Simulation summary

crystal; symmetry; system; theory; result
FrCsTiCl6; F-43m; -; PET-MAD-S 1.6 (machine-learned potential); lowest ω_opt(Γ) (< 0 if imaginary) 53.24 cm⁻¹
SnO; Pmn21; under +0.75% shear between [100] and [010]; r2SCAN+rVV10; "strain energy 0.021 meV/atom; shear stress 0.049 GPa"